With LAK, we obtain for MgZnO2 (P4/mmm) (SL with (m, n) = (3, 3)) a theoretical band gap of 2.7 eV. In experiments on Mg0.5Zn0.5O (alloy), the band gap is 4.5 eV (film, metastable solid solution).